Simulation summary

compound	symmetry	case	theory	remark	highest zone-center phonon [cm⁻¹]
orthorhombic CsBa₂TaO₅ (cesium barium tantalum oxide)	Immm	-	GGA-PBEsol	without LO-TO splitting	668
tetragonal FeCo₂AlC (iron cobalt aluminum carbide)	P4/mmm	+2% biaxial (100) strain at constant perpendicular cell length	r²SCAN	without LO-TO splitting	659